Crystal & Symmetry & Case & Method & Remark & Result \\
\hline
tetragonal potassium ferrite & I4̄2d, No. 122 & substitutional manganese on the iron site, sublattice concentration 1/8 & LDA & - & net magnetic moment of the simulation cell (spin only) 1 Bohr magnetons; largest single-site spin moment (m_max) 3.667 Bohr magnetons \\
Sc5Cu5O13 & P1 & Zn substituting for Cu (site 5 of 5), 1 in 10 & r2SCAN & - & net magnetic moment of the simulation cell (spin only) 5 Bohr magnetons; largest single-site spin moment (m_max) 0.621 Bohr magnetons \\
HfMoFe4 & F-43m & Sc substituting for Hf, 1 in 4 & optB88-vdW & doubtful & net magnetic moment of the simulation cell (spin only) 24.04 Bohr magnetons \\
tetragonal perovskite lead titanate & - & substitutional silver on the titanium site, sublattice concentration 1/8 & r2SCAN & doubtful: the moment doesn't fit the electron count, so bands are partly filled on this k-mesh & net magnetic moment of the simulation cell (spin only) 0.852 Bohr magnetons; largest single-site spin moment (m_max) 0.427 Bohr magnetons \\
orthorhombic Ga₄P₂AsSb & P222₁, No. 17 & substitutional germanium on the phosphorus site (site 1 of 2), sublattice concentration 1/8 & r2SCAN+D3(BJ)-ATM & doubtful & net magnetic moment of the simulation cell (spin only) 0.222 Bohr magnetons; largest single-site spin moment (m_max) 0.048 Bohr magnetons \\
cubic K₂NaIrH₆ (potassium sodium iridium hydride) & Fm3̄m, No. 225 & substitutional titanium on the iridium site, sublattice concentration 1/4 & r2SCAN+SOC & - & net magnetic moment of the simulation cell (spin only) 1 Bohr magnetons; largest single-site spin moment (m_max) 0.821 Bohr magnetons; highest atom-resolved orbital moment m_L in absolute value 0.276 Bohr magnetons \\
cubic Rb₂ReCl₆ (rubidium rhenium chloride) & Fm3̄m, No. 225 & neutral helium interstitial, periodic cell with 36 atoms & PBEsol & not the ground state & net magnetic moment of the simulation cell (spin only) 12 Bohr magnetons; largest single-site spin moment (m_max) 1.915 Bohr magnetons \\
triclinic bismuth niobate & - & substitutional beryllium on the bismuth site (6-fold site), sublattice concentration 1/4 & TM & doubtful & net magnetic moment of the simulation cell (spin only) 0.999 Bohr magnetons; largest single-site spin moment (m_max) 0.168 Bohr magnetons \\
monoclinic RbNbOBr₄ & C2, No. 5 & substitutional barium on the rubidium site, sublattice concentration 1/4 & r2SCAN+rVV10 & - & net magnetic moment of the simulation cell (spin only) 1 Bohr magnetons; largest single-site spin moment (m_max) 0.229 Bohr magnetons \\
Ag2In2S3Te & C2 & As substituting for Te, 20% As & optB88-vdW & doubtful: the moment doesn't fit the electron count, so bands are partly filled on this k-mesh & net magnetic moment of the simulation cell (spin only) 0.753 Bohr magnetons; largest single-site spin moment (m_max) 0.182 Bohr magnetons \\
rhombohedral MnPdTe (manganese palladium telluride) & R3m, No. 160 & substitutional magnesium on the manganese site, sublattice concentration 1/8 & HSE06 & - & net magnetic moment of the simulation cell (spin only) 4.991 Bohr magnetons; largest single-site spin moment (m_max) 4.536 Bohr magnetons \\
orthorhombic intermetallic Fe₂Co₂PtNi₃ & Pmm2, No. 25 & neutral oxygen interstitial, periodic cell with 32 atoms & HSE06 & - & net magnetic moment of the simulation cell (spin only) 52.28 Bohr magnetons; largest single-site spin moment (m_max) 3.484 Bohr magnetons \\